Simulation summary

Q: What does DFT-PBE give for ordered WS0.75Se1.25 (Cm) (Cm ordered phase, 45% dissimilar pairs) (remark: doubtful: it includes the strain energy of another functional's geometry)?
A: The total energy with respect to the Cm configuration with 50% unlike-atom pairs is 0.348 meV per atom.